Calculated properties

compound  space group  method  interband ε<sub>2</sub> averaged over 800–2500 nm
AsNbSi  P4/nmm, no. 129  r2SCAN meta-GGA  20
Cu<sub>3</sub>STe<sub>2</sub>  Cmcm, no. 63  r2SCAN meta-GGA  11
BBaGa<sub>2</sub>Ir<sub>2</sub>  P4/mmm, no. 123  r2SCAN meta-GGA  13
Ca<sub>2</sub>NiPdSn<sub>4</sub>  Amm2, no. 38  r2SCAN meta-GGA  22
AuPtW  P4/nmm, no. 129  r2SCAN meta-GGA  47
AsCHf<sub>3</sub>  Cmcm, no. 63  r2SCAN meta-GGA  29
Ag<sub>4</sub>InZn  P4/mmm, no. 123  r2SCAN meta-GGA  19
Ta2VRu  P4/mmm  r2SCAN meta-GGA  45
B<sub>4</sub>TaY  P6/mmm, no. 191  r2SCAN meta-GGA  27
PdAgAl2  P4/mmm  r2SCAN meta-GGA  7.2
La5Co2Zn2  Cmce  r2SCAN meta-GGA  50
V2Ru3Pt  I41/amd  r2SCAN meta-GGA  77
ordered CaGe<sub>0.5</sub>Si<sub>0.5</sub>  P2<sub>1</sub>/m, no. 11  r2SCAN meta-GGA  6.8
La<sub>2</sub>Pd<sub>5</sub>  Cccm, no. 66  r2SCAN meta-GGA  32
AcAg<sub>2</sub>Ge<sub>2</sub>  I4/mmm, no. 139  r2SCAN meta-GGA  25
Al<sub>2</sub>GaSrZn  Imm2, no. 44  r2SCAN meta-GGA  25
Cu<sub>4</sub>Si<sub>2</sub>Zr<sub>3</sub>  P-62m, no. 189  r2SCAN meta-GGA  28
FeGeZn  Pmmm, no. 47  r2SCAN meta-GGA  20
Ca<sub>2</sub>Ge<sub>2</sub>Ir  C2/m, no. 12  r2SCAN meta-GGA  17
Hf3AlB8  P6/mmm  r2SCAN meta-GGA  30
Na<sub>2</sub>Pd<sub>3</sub>Si  R-3m, no. 166  r2SCAN meta-GGA  16
CuSnV<sub>2</sub>  P4/mmm, no. 123  r2SCAN meta-GGA  18
Ge<sub>6</sub>Mn<sub>6</sub>Zn  P6/mmm, no. 191  r2SCAN meta-GGA  29
NiZr  Pnma, no. 62  r2SCAN meta-GGA  42
AlB<sub>2</sub>Ni<sub>5</sub>Sc<sub>2</sub>  P4/mbm, no. 127  r2SCAN meta-GGA  29
AlSbTi  I4/mmm, no. 139  r2SCAN meta-GGA  21
InMg<sub>2</sub>NbRh<sub>4</sub>  P4/mmm, no. 123  r2SCAN meta-GGA  28
Ru<sub>2</sub>Ti<sub>3</sub>V  P4/mmm, no. 123  r2SCAN meta-GGA  26
RhRuSi<sub>2</sub>  Cm, no. 8  r2SCAN meta-GGA  17
RhRuSe<sub>4</sub>  P2<sub>1</sub>/c, no. 14  r2SCAN meta-GGA  12
AuPtSr<sub>2</sub>  P4/mmm, no. 123  r2SCAN meta-GGA  8.8
La3Pt2B2N3  I4/mmm  r2SCAN meta-GGA  14